At the r2SCAN level, BiInPd (F-43m) shows a formation energy from the elements of -0.32 eV per atom. According to r2SCAN+rVV10, PdSe4Te2 (Cmmm) has a formation energy from the elements of -0.04 eV per atom. At the r2SCAN level, AgAuPd6 (C2/m) shows a formation energy from the elements of -0.04 eV per atom. According to r2SCAN+U, AcB4Cr3O12 (R32) has a formation energy from the elements of -2.75 eV per atom. At the r2SCAN+rVV10 level, Au4Ba2Bi3In (P-4m2) shows a formation energy from the elements of -0.57 eV per atom. At the r2SCAN level, BaInNbO6Sr (F-43m) shows a formation energy from the elements of -2.88 eV per atom. According to r2SCAN+U, CaMnO8P2Sr (P-1) has a formation energy from the elements of -2.96 eV per atom. At the r2SCAN+rVV10 level, C12H14N2O2S (P21) shows a formation energy from the elements of -0.17 eV per atom. According to r2SCAN, Sr2RhPt3 (R-3m) has a formation energy from the elements of -0.82 eV per atom. According to r2SCAN+rVV10, C24H12Br2O6 (P-1) has a formation energy from the elements of -0.07 eV per atom. According to r2SCAN, Mg6RhIr (Pmm2) has a formation energy from the elements of -0.31 eV per atom. At the r2SCAN level, In2MgNi3 (Cmmm) shows a formation energy from the elements of -0.15 eV per atom. According to r2SCAN, AsMnRh2 (Immm) has a formation energy from the elements of -0.41 eV per atom. At the r2SCAN level, Y2ScRu5B2 (P4/mbm) shows a formation energy from the elements of -0.45 eV per atom. According to r2SCAN, In3La2Sr2 (R-3m) has a formation energy from the elements of -0.48 eV per atom. According to r2SCAN, PRu2W (P4/mmm) has a formation energy from the elements of -0.23 eV per atom. According to r2SCAN+rVV10, Cl5CsLiY (C2/c) has a formation energy from the elements of -2.47 eV per atom. At the r2SCAN+rVV10 level, C13H10ClNO (P-1) shows a formation energy from the elements of -0.11 eV per atom. At the r2SCAN level, Mn6Sn6Tb (P6/mmm) shows a formation energy from the elements of -0.19 eV per atom. According to r2SCAN, Ag2GaInSc4 (R-3m) has a formation energy from the elements of -0.46 eV per atom. At the r2SCAN level, Ir2Rh6V (C2/m) shows a formation energy from the elements of -0.18 eV per atom. According to r2SCAN, BaAuIn2Si (I4mm) has a formation energy from the elements of -0.54 eV per atom. According to r2SCAN, Cu4Hf3Si4 (Immm) has a formation energy from the elements of -0.54 eV per atom. At the r2SCAN level, Cr3CsSe3 (P63/m) shows a formation energy from the elements of -0.88 eV per atom. According to r2SCAN, SmFe2Ge2 (I4/mmm) has a formation energy from the elements of -0.48 eV per atom. At the r2SCAN level, Ba2CoNPd (P4/mmm) shows a formation energy from the elements of -0.51 eV per atom. At the r2SCAN+rVV10 level, SrMgBi2 (I4/mmm) shows a formation energy from the elements of -0.73 eV per atom. At the r2SCAN level, CaYCuS3 (Pnma) shows a formation energy from the elements of -1.90 eV per atom. According to r2SCAN, strontium hexafluoroarsenate (Pm-3m) has a formation energy from the elements of -2.63 eV per atom. According to r2SCAN, Ni2Pd3Pt (C2/m) has a formation energy from the elements of -0.04 eV per atom. At the r2SCAN level, MnNPTh (P4/nmm) shows a formation energy from the elements of -1.47 eV per atom. According to r2SCAN+rVV10, BiAuSe (P3m1) has a formation energy from the elements of -0.15 eV per atom.